DFT results

second transition state in the aqueous cleavage of the Zn-O bond of Zn(OH)(H2O)2-OIn(OH)2(H2O) (a cluster model of an oxide of In, Ga, Zn or Sn, such as IGZO or ITO) by H3PO4, 3 further explicit waters, etchant at 1 mol/L, a path on which the metal first binds the new group; at this point: Zn-O breaks | ωB97M-V/SMD//B3LYP-D4 | intrinsic atomic orbital charge on the central Zn: 1.57 e | intrinsic atomic orbital charge on the leaving O: -0.92 e
second transition state in the aqueous cleavage of the Zn-O bond of Zn(OH)(H2O)2-OZn(OH)(H2O)2 (a cluster model of an oxide of In, Ga, Zn or Sn, such as IGZO or ITO) by Cl⁻, 3 further explicit waters, etchant at 1 mol/L, a path on which the metal first binds the new group; at this point: Zn-O breaks and H transfer | ωB97M-V/SMD//B3LYP-D4 | intrinsic atomic orbital charge on the central Zn: 1.50 e | intrinsic atomic orbital charge on the leaving O: -1.09 e